Calculated properties

rhombohedral Cu₃AlTi (R3m) by PBEsol => magnetic moment 0.0 Bohr magnetons per atom
Pd₂Cr₃, (110) surface slab, about 8 Å thick, with Ta for the outermost Cr by vdW-DF-C09 => magnetic moment 0.1 Bohr magnetons per atom
Cr2GaC (R-3m), (11-20) surface, 5.7 Å film by PBEsol => magnetic moment 0.5 Bohr magnetons per atom
trigonal Ni₃Pd₄Co(11-20) surface (P3m1), 5.3 Å film by HSE06 => magnetic moment 0.8 Bohr magnetons per atom
orthorhombic CoPuC₂ (Amm2) by rVV10 => magnetic moment 1.2 Bohr magnetons per atom
NiRb₃O₂, (100) surface slab, about 9 Å thick, with K for the outermost Rb by HISS => magnetic moment 0.2 Bohr magnetons per atom
orthorhombic Co₂LaGeN (Cmcm) by HSE06 (remark: doubtful: the cell isn't fully relaxed) => magnetic moment 0.8 Bohr magnetons per atom
monoclinic CuSr₂P₂O₈(001) surface (C2/m), 18.8 Å film by r2SCAN+D3(BJ)-ATM (remark: not the ground state) => magnetic moment 0.1 Bohr magnetons per atom
Heusler TiCo2Al (Fm-3m), (110) surface, 6.1 Å film by r²SCAN => magnetic moment 0.4 Bohr magnetons per atom
In2VO5 (Cmcm), (001) surface, 5.1 Å film by r²SCAN => magnetic moment 0.1 Bohr magnetons per atom
orthorhombic Zn₃Tb(001) surface (Pnma), 4.9 Å film by PBEsol => magnetic moment 1.5 Bohr magnetons per atom
trigonal MnYCsBr₆(11-20) surface (P312), 14.0 Å film by r²SCAN => magnetic moment 0.6 Bohr magnetons per atom